Calculated properties

Compound; Symmetry; System; observed; Theory; Result
Ti5CuSb3; P63/mcm; (11-20) surface; -; DFT-r2SCAN; surface formation energy 1.44 J/m2
Fe1 Mn5; Cmmm, no. 65; -; -; DFT-r2SCAN; atomic volume 13.5 Å³ per atom
YIn2Sn; P4/mmm; -; -; the RPA on the bulk modulus (on r2SCAN's orbitals); RPA bulk modulus 65.1 GPa
Heusler Co2MnSi; Fm-3m; -; band gap = 0 eV (full-Heusler, metallic, no gap); PBEsol+DMFT at 600 K with a fixed double counting, paramagnetic; "gap in the paramagnetic DMFT spectral function 0.0 eV; largest unscreened (instantaneous) local moment along one axis within DMFT 3.50 μ_B; largest long-lived local moment along one axis in paramagnetic DMFT 3.30 μ_B"
Hf3 Li5 Se8; P4₃32, no. 212; -; -; r2SCAN+rVV10; "modulus of rigidity (G) 34.1 GPa; modulus of elasticity in tension 84 GPa"
Al1 Fe2 Y1; Pmma, no. 51; -; -; DFT-r2SCAN; formation enthalpy -0.24 eV/atom
antifluorite rubidium(I) oxide; -; -; -; DFT-r2SCAN; bulk modulus 28 GPa
(110)-oriented zinc-blende aluminium nitride surface; -; -; -; DFT-r2SCAN; surface formation energy 2.52 J/m2